Simulation summary

r2SCAN with spin–orbit coupling gives SrGa2I6 [R3] a valence spin splitting of 37 meV, a valence spin splitting coefficient α of 0.23 eV Å and a conduction spin splitting of 14 meV.